ordered CuIn0.5Al0.5Te2 in I-42m, #121 / HISS / theoretical band gap 1.50 eV
GaZrSc2N in P4/mmm, #123, neutral interstitial zirconium (Zr_i), 30-atom cell, chemical potentials of the pure elements / PET-OMAD-S (machine-learned potential) / formation energy 3.98 eV
V4O2H7F in P1, #1 / vdW-DF2 / largest spin moment on one atom 1.890 μB
CuCeLaO4 in Cmcm, #63 / DFT-PBEsol / formation energy -2.79 eV/atom
double perovskite La2MgGeO6, carbon replacing germanium (CGe), 1/4 substitution / B3LYP (remark: doubtful: the cell isn't fully relaxed) / theoretical widest gap near the Fermi level 5.800 eV / theoretical gap between filled and empty levels 5.800 eV
Ca2MgS3 in Immm, (001) surface, 11.6 Å film / HISS / ionization potential 5.14 eV
PdPt4MgSb in P4/mmm, #123, neutral antisite antimony on the platinum sublattice (SbPt), 28-atom host supercell / DFT-HSE06 / density of states within about 0.4 eV of the Fermi level 0.251 states/eV per atom
GaBaGe in P-6m2, #187 / DFT-HSE06 (remark: doubtful: the cell and its end members may not have kept one structure) / energy of mixing from BaGa2 and BaGe2 in the P6/mmm structure -92.10 meV/atom
PtPdTa6 in Pm-3, #200 / DFT-r2SCAN / density 16.68 g/cm³ / mean distance to the nearest neighbour 2.658 Å / lattice constant a 5.169 Å / mean distance from Pt to its 12 nearest neighbours 2.889 Å / mean distance from Pd to its 12 nearest neighbours 2.891 Å
Ag4CdHgSn2S4Se4 in P1 / DFT (LDA) (remark: doubtful: it includes the strain energy of another functional's geometry) / energy of mixing from Ag2CdSnS2Se2 and Ag2HgSnS2Se2 in the C2 structure -0.318 meV/atom
MgSc4Ag2Zn in R-3m / DFT-r2SCAN / lattice constant a 4.859 Å / lattice constant c 23.84 Å
IrKS2 in R3m, #160, (11-20)-oriented surface, 9.2 Å thin film / r²SCAN+SOC / electron affinity 2.92 eV
Co2Fe5Mn in Cmm2, #35 / DFT-PBEsol / lattice constant a 2.771 Å / lattice constant b 3.942 Å / lattice constant c 15.83 Å / density 8.683 g/cm³ / mean distance to the nearest neighbour 2.406 Å / shortest distance between two atoms 2.399 Å
SnCd2Br6 in C2/m, #12, indium replacing cadmium (InCd), 1/8 substitution / r²SCAN+rVV10 (remark: doubtful: it includes the strain energy of another functional's geometry) / substitution energy 0.99 eV
RhTeCl, sheet / DFT-r2SCAN / ionization potential 5.75 eV
SrIr5Zn7 in C2 / vdW-DF / density of states within about 0.4 eV of the Fermi level 0.548 states/eV per atom
FrTl2Cl3 in I4/mmm, neutral Tl-on-Fr antisite, 30-atom cell, from the pure elements / PET-MAD-S 1.6 (machine-learned potential) / formation energy 1.69 eV
Sn3Si5 in I-42m, Ge substituting for Sn (site 1 of 2), 1 in 15 / RS-DDH / theoretical widest gap near the Fermi level 0.894 eV / theoretical gap between filled and empty levels 0.894 eV
AuBaSbTe3 in P2_1/m, #11 / vdW-DF2 (remark: doubtful: it includes the strain energy of another functional's geometry) / formation energy -0.57 eV/atom
Ni2FePt2Si2 in C2/m, #12 / AM05 (remark: doubtful: it includes the strain energy of another functional's geometry) / formation energy -0.50 eV/atom
AlCuW in P3_112, #151, (0001)-oriented surface, 6.4 Å thin film / DFT-r2SCAN / work function 4.58 eV
LaTi2O6 in I-42m / vdW-DF-C09 / density of states within about 0.4 eV of the Fermi level 0.498 states/eV per atom
Zn11Ca in I4_1/amd, #141, aluminum replacing zinc (AlZn) (site 3 of 3), 1/22 substitution / r²SCAN+D3(BJ) / density of states within about 0.4 eV of the Fermi level 0.193 states/eV per atom
Al2Zr3O in P4_132, #213 / SevenNet-0 (machine-learned potential) / longitudinal speed of sound in a polycrystal 6.313 km/s / transverse speed of sound in a polycrystal 3.061 km/s / elastic Debye temperature 399.9 K